Computed values

Formula, Symmetry, Method, Nearest neighbours (Ti–C) [Å], Nearest neighbours (Zr–C) [Å], Nearest neighbours (Ti–Se) [Å], Nearest neighbours (Zr–Se) [Å]
hexagonal ZrTiCSe, P-6m2, DFT-r2SCAN, 2.21, 2.31, 2.65, 2.78